Task: estimate the PBE result for AlCuCo (space group Pm, monoclinic) (pressurized to 5 GPa).
Answer: d_max from Al to its first coordination shell 2.803 Å and volume change -3.278 %